Be3Li3As2P (space group P4/nmm) / DFT (r2SCAN) / volume per atom: 14.0 Å^3/atom
Nb5Ti3Al3Li4O25 (space group Cm) / DFT (r2SCAN) / volume per atom: 11.6 Å^3/atom